Simulation summary

At the RPBE//rev-vdW-DF2 level, the reaction HI* + O* → OH* + I* on Al-terminated D023-ZrAl3(110) (remark: not checked against measurements) shows a reaction energy (each species adsorbed separately) of -1.53 eV.